{"formula": "NH₂⁻ formation from gaseous Nb(NH₂)₄ by electron-induced ion-pair dissociation, leaving Nb(NH₂)₃⁺", "xc": "ωB97M-V//ωB97X-D3(BJ)", "remark": "not checked against measurements", "thermochemical threshold E_th(0 K) [eV]": 9.09}
{"formula": "an As dangling bond (backed by one As, one Ga and one In) near the interface of Al2O3 on As-terminated In0.5Ga0.5As(001)", "case": "1.3 Å into the In0.5Ga0.5As from interface 2, the lower As-terminated (001) face of In0.5Ga0.5As against Al2O3", "xc": "HISS", "remark": "one site in one model; one charge is only metastable; the same calculation in HSE06 failed its lab check on Si and SiC", "Fermi level position above the In₀.₅Ga₀.₅As VBM where the stable charge state changes between 0 and -1 [eV]": -0.04}
{"formula": "amorphous Al2O3 with 7.2 OH per nm²", "case": "reaction O-[C4H12NSi]* + MoO2Cl2 → O-MoOCl2(O[C4H12NSi])* at a full inhibitor layer of bis(dimethylamino)dimethylsilane (bound by SiMe2(NMe2)2 + H* → SiC4H12N* + C2H7N; 1.8 per nm²), less one molecule per cell,, 1.11 nm² cell", "xc": "r2SCAN+rVV10", "remark": "an unconfirmed saddle; one patch of a glass that a learned potential made; other bonds change too; the slab has a lower form", "shorter reacting Si–O bond distance at the saddle point [Å]": 1.71, "longer reacting Si-O distance at the transition state [Å]": 2.17, "TS bond length of the reacting Mo–O pair [Å]": 1.86}
{"formula": "O₂Ge≡Ge• centre near the GeO₂/Ge(001) interface, model 2", "case": "1.1 Å into the amorphous GeO2 from interface 1, total charge 0, reaction: Ge• + H2 → Ge-H + H", "xc": "HISS", "remark": "one path at one site in one model; not checked against measurements", "E_a,fwd [eV]": 1.14}